Simulation summary

| crystal | symmetry | theory | elastic constant C33 [GPa] | elastic constant C44 [GPa] | Poisson's ratio (Hill average) | longitudinal speed of sound in a polycrystal [km/s] | transverse speed of sound in a polycrystal [km/s] | elastic Debye temperature [K] |
|---|---|---|---|---|---|---|---|---|
| C2Hf4PSi | P-6m2, No. 187 | DFT (PBEsol) | 335.9 | 153.9 | 0.226 | 5.578 | 3.320 | 443.9 |